formula	space group	system	theory	remark	transverse orbital magnetoresistance Δρ/ρ (averaged over three axes, with field times mean free path at 100 T nm) [%]	transverse orbital magnetoresistance Δρ/ρ (averaged over three axes, with field times mean free path at 1000 T nm) [%]	longitudinal orbital magnetoresistance Δρ/ρ (averaged over three axes, with field times mean free path at 100 T nm) [%]	longitudinal orbital magnetoresistance Δρ/ρ (averaged over three axes, with field times mean free path at 1000 T nm) [%]
LuPt$_2$B	No. 180	DFT-r2SCAN optimised crystal structure	LAK + Boltzmann transport with a constant mean free path	not checked against measurements	2.7	100	0.91	17
Li$_2$CdGe	No. 225	DFT-r2SCAN optimised crystal structure	r2SCAN + Boltzmann transport with a constant mean free path	not checked against measurements; the lattice has imaginary phonons at 295 K in one or more functionals	1.6	37	1.2	15
Zr$_3$AlN	No. 63	geometry optimized at the r²SCAN level, axis convention a < c < b	r2SCAN + spin-orbit coupling + Boltzmann transport with a constant mean free path	not checked against measurements	1.8	54	0.61	13
LiCu2P2	I4/mmm	r2SCAN structure	LAK + Boltzmann transport with a constant mean free path	not checked against measurements	0.23	9.2	0.14	7.3
AlB2-type lutetium diboride	-	DFT-r2SCAN optimised crystal structure	r2SCAN + Boltzmann transport with a constant mean free path	not checked against measurements	0.31	17	0.099	6.3
Zr$_2$InC MAX phase	-	DFT-r2SCAN optimised crystal structure	r2SCAN + Boltzmann transport with a constant mean free path	not checked against measurements	1.9	60	0.29	5.4
LiLaGe$_2$	No. 62	geometry optimized at the r²SCAN level, axis convention b < a < c	r2SCAN + Boltzmann transport with a constant mean free path	not checked against measurements	2.2	62	0.71	16
L12 LaTl$_3$	No. 221	DFT-r2SCAN optimised crystal structure	r2SCAN + spin-orbit coupling + Boltzmann transport with a constant mean free path	not checked against measurements	2.5	51	1.4	25
Sr$_2$Pd$_2$Al	No. 43	r2SCAN-optimized geometry with lattice parameters c < a < b	LAK + Boltzmann transport with a constant mean free path	not checked against measurements	2.8	73	0.96	16
LaIr2Ge2	P4/nmm	r2SCAN structure	HSE06 + Boltzmann transport with a constant mean free path	not checked against measurements	1.1	50	0.33	6.6
Heusler Ni$_2$ZnGe	-	DFT-r2SCAN optimised crystal structure	r2SCAN + Boltzmann transport with a constant mean free path	not checked against measurements	0.47	15	0.13	5.5
YNi$_2$Al$_3$	No. 191	DFT-r2SCAN optimised crystal structure	PBEsol + Boltzmann transport with a constant mean free path	not checked against measurements	6.5	96	2.9	32
Y5S7	C2/m	r2SCAN structure, axes b < c < a	r2SCAN + spin-orbit coupling + Boltzmann transport with a constant mean free path	not checked against measurements	0.86	45	0.18	7.5
LiAg$_2$Ge	No. 225	DFT-r2SCAN optimised crystal structure	HSE06 + Boltzmann transport with a constant mean free path	not checked against measurements	0.51	21	0.51	17
rock-salt silver(I) fluoride	No. 225	DFT-r2SCAN optimised crystal structure	PBEsol + Boltzmann transport with a constant mean free path	not checked against measurements; it has a gap, or nearly one, in some functional, so may be no metal; the lattice has imaginary phonons at 295 K in one or more functionals	1.9	54	0.18	2.0
TiP	P63/mmc	r2SCAN structure	LAK + Boltzmann transport with a constant mean free path	not checked against measurements	2.3	54	1.2	19
W (tungsten)	-	DFT-r2SCAN optimised crystal structure	PBEsol + Boltzmann transport with a constant mean free path	not checked against measurements	1.1	34	0.072	1.0
YPdZn	No. 189	DFT-r2SCAN optimised crystal structure	LAK + Boltzmann transport with a constant mean free path	not checked against measurements	2.7	57	1.6	27
δ-Ni2Al3	P-3m1	r2SCAN structure	LAK + Boltzmann transport with a constant mean free path	not checked against measurements	0.63	17	0.29	6.1
Hf2CoP	P21/m	r2SCAN structure, axes b < a < c	r2SCAN + Boltzmann transport with a constant mean free path	not checked against measurements	0.82	22	0.40	9.6
cubic Laves phase YNi$_2$	-	DFT-r2SCAN optimised crystal structure	HSE06 + Boltzmann transport with a constant mean free path	not checked against measurements	3.6	74	1.4	17
Y$_2$RhSi$_3$	No. 194	DFT-r2SCAN optimised crystal structure	LAK + Boltzmann transport with a constant mean free path	not checked against measurements	4.6	100	2.0	23
RbAu$_4$In$_6$	No. 187	DFT-r2SCAN optimised crystal structure	LAK + Boltzmann transport with a constant mean free path	not checked against measurements	3.7	81	1.4	22
Sc3P	Pnma	r2SCAN structure, axes c < a < b	LAK + Boltzmann transport with a constant mean free path	not checked against measurements	4.3	110	1.6	20